| compound | space group | system | theory | remark | result |
|---|---|---|---|---|---|
| RaCu₂O₂ | I4₁/amd, #141 | - | Boltzmann equation in the hybrid HSE06 | - | share of the lattice thermal conductivity that is tunnelling between modes at 300 K by the Boltzmann equation in HSE06 9.55 %; ratio of the best direction's lattice thermal conductivity to the worst's at 300 K by the Boltzmann equation in HSE06 1.81; lattice thermal conductivity in HSE06 at 300 K in the worst direction 1.96 W/(m K); mean width of the phonons, as a share of their frequency, at 300 K by the Boltzmann equation in HSE06 3.72 %; mean lattice thermal conductivity at 300 K by the Boltzmann equation in HSE06 3.02 W/(m K) |
| Sr₂GdRuO₆ | P2₁/c, #14 | temperature: 300, mass of: Sr, mass: 200.0 | Boltzmann equation in r2SCAN, with Sr's mass set to 200 | without scattering by spins | mean lattice thermal conductivity at 300 K by the Boltzmann equation in r2SCAN, with one element's mass changed 2.83 W/(m K); lattice thermal conductivity in its best direction at 300 K by the Boltzmann equation in r2SCAN, with one element's mass changed 3.09 W/(m K); lattice thermal conductivity in its worst direction at 300 K by the Boltzmann equation in r2SCAN, with one element's mass changed 2.64 W/(m K); ratio of the best direction's lattice thermal conductivity to the worst's at 300 K by the Boltzmann equation in r2SCAN, with one element's mass changed 1.17; mean lattice thermal conductivity with one isotope of each element at 300 K by the Boltzmann equation in r2SCAN, with one element's mass changed 2.84 W/(m K); lattice thermal conductivity along a at 300 K by the Boltzmann equation in r2SCAN, with one element's mass changed 2.65 W/(m K) |
| CaNi2Ge2 | I4/mmm | - | r2SCAN, for the best-conducting or the mean polarisation | above a zero of ε1 at 2.10 eV that is too damped to count | energy of the lowest plasmon for the best-conducting or the mean polarisation 15.96 eV |
| CaPbTe2 | P4/mmm | - | r2SCAN+rVV10 | - | volume 33.2 Å³ per atom |
| Mg₂GaSbO₆ | R3, #146 | - | r2SCAN, of the electrons alone, at long wavelengths | - | birefringence 0.004; refractive index 1.916 |
| YCrB₄ | Pbam, #55 | - | revTPSS | - | net magnetic moment 0.00 μB per atom |
| AgZn2AlSe4 | I-4 | - | DD-RSH-CAM with spin-orbit coupling | - | calculated excess of the least direct gap over the band gap by DD-RSH-CAM 0.00 eV |
| beta-ThNi₂P₂ | - | - | r2SCAN+rVV10 | - | formation energy -1.09 eV per atom |
| HfZn | Pm-3m, #221 | - | r2SCAN | - | formation energy -0.24 eV per atom |
| KBaW3O10 | C2/m | no spin | r2SCAN+rVV10 | - | volume 13.2 Å³ per atom |
| PrSeBr | P2₁/c, #14 | - | r2SCAN+rVV10 | - | shear modulus 19 GPa; Young's modulus 48 GPa |
| AgZn₂GaSe₄ | I-42m, #121 | - | Boltzmann equation in r2SCAN | - | share of the lattice thermal conductivity that is tunnelling between modes at 300 K by the Boltzmann equation in r2SCAN 3.89 %; ratio of the best direction's lattice thermal conductivity to the worst's at 300 K by the Boltzmann equation in r2SCAN 1.03; lattice thermal conductivity in its worst direction at 300 K by the Boltzmann equation in r2SCAN 3.05 W/(m K); mean width of the phonons, as a share of their frequency, at 300 K by the Boltzmann equation in r2SCAN 2.13 %; mean lattice thermal conductivity in r2SCAN at 300 K 3.1 W/(m K) |